DFT results

Crystal  Symmetry  Functional  Distance to the next valence band [eV]
RbMg2Cd2As3  R-3m  r2SCAN+rVV10  0.00
Cs2H2P2O7  C2/c  DFT (r2SCAN)  0.00